| Formula | Space group | System | Theory | Remark | Result |
|---|---|---|---|---|---|
| CO on CO-precovered Mo(110) (precoverage 7.1 nm⁻²) | - | 1.12 nm² cell | RPBE//rev-vdW-DF2 | the same calculation in rev-vdW-DF2 missed its lab check on clean surfaces | adsorption energy, with more negative values meaning stronger binding -1.01 eV; change in adsorption energy relative to the clean surface (positive = weaker binding) 0.44 eV |
| ordered Hf0.5Zr0.5O2 | Cmmm | carbon interstitial (C_i), in the growth that favours it most, with chemical potentials relative to the elements of 0 eV for C | r2SCAN with HSE06 band edges | a lower state may be missing; not checked against measurements | formation energy at the VBM for charge state +4 -6.86 eV; formation energy at the VBM for charge state +3 -3.19 eV; formation energy at the VBM for charge state +2 -0.60 eV; formation energy at the VBM for charge state +1 2.84 eV; formation energy at the VBM for charge state 0 5.69 eV; formation energy at the VBM for charge state -1 8.96 eV |
| InGaZnO4 | P2/m | gallium-on-zinc antisite neighboring an oxygen self-interstitial (Ga_Zn–O_i), with its cations ordered, in its lowest form at each charge | r²SCAN | the pair may not be bound; not checked against measurements | transition level (+/−) above E_v 1.02 eV; dε(+1/-1)/dP, referenced to the VBM -13 meV/GPa; linear pressure coefficient of E_CBM − ε(+1/-1) 33 meV/GPa |
| SiH2(NHtBu)2 adsorbed on amorphous Al2O3 with 7.2 OH per nm² | - | coverage 0.45 per nm², intact | r2SCAN+rVV10 | one small patch, and a learned potential made the glass; the surface is metastable, as it has a lower form | sum of the net atomic Bader charges over the adsorbate 0.10 e; shift in the local vacuum level above the surface upon adsorption -0.30 eV |